| Compound | Case | Method | Remark | E_rem, lowest value among the sites found, any ligands sourced from the surface [eV] |
|---|---|---|---|---|
| Si(111)-H surface with 5.2 nm⁻² of additional adsorbed H on top of one H per top Si atom | removal of one surface atom as SiH3(g), in-plane supercell area: 1.15 nm2 | r²SCAN+rVV10 | not checked against measurements; a rebuilt layer, which a real surface needn't reach; an upper bound | 3.03 |